First-principles data

formula; space group; method; energy to give off F2 [eV per molecule]; mass that the first step gives off as F2 [%]
monoclinic YNiF7; P21; DFT (r2SCAN); 0.77; 6.8